rhombohedral potassium lanthanum selenide (KLaSe2) (R-3m, no. 166), in the KSmSe2 lattice by PBEsol -> mean nearest-neighbour (NN) spacing 3.032 Å, mean distance between the lanthanum site and the 6 closest atoms 2.962 Å
RbAu2As (Cmcm) by r²SCAN -> me* 0.20 m_e
orthorhombic intermetallic Y10CdAg (Cmmm, no. 65) by r²SCAN -> volume 31 Å³/atom
VNi6Si (P4/mmm), -0.8% uniaxial strain along [100] by PBEsol -> average DOS within approximately ±0.2 eV of the Fermi level 0.766 states/eV per atom, ΔE vs. the undeformed cell 0.463 meV per atom, axial stress under uniaxial loading (tensile positive) -1.653 GPa
monoclinic niobium vanadium oxide (NbVO5) (Cc, no. 9), ε_[010] = +3%, uniaxial by r²SCAN -> cell length a 12.27 Å, cell parameter along the b axis 4.924 Å, length of lattice vector c 5.459 Å, mass density 4.660 g/cm^3, mean nearest-neighbour (NN) spacing 1.774 Å, shortest O–neighbor distance in the first coordination shell 1.628 Å
tetragonal lead zirconium tin oxide (Pb2ZrSnO6) (P4/mmm, no. 123) by r²SCAN -> me* 0.30 m_e
monoclinic Sr2AuAsO6 (C2/m, no. 12), under biaxial strain of +1.5% in the (010) plane by HSE06 -> me* 2.69 m_e
LaFe2C2 (I4/mmm) by r²SCAN (remark: without LO-TO splitting) -> ω_max(Γ) 598 1/cm